Computed values

* BaO6Ru2Sr (Imm2), +2.4% biaxial strain in the (001) plane: DFT-PBE net spin moment 0.39 μB per atom